First-principles data

[PET-OMAD-S (machine-learned potential)] ordered Hf0.5Zr0.5O2 in Pc, +1.6% biaxial strain in the (001) plane, other dimensions held: E_strain = 8.816 meV per atom, average in-plane stress (σxx + σyy)/2 (tensile > 0) = 7.924 GPa
[DFT (LDA)] Ti2AlN in P63/mmc, +0.5% biaxial strain in the (10-10) plane: N(E) within ~0.2 eV of EF = 0.462 states/eV per atom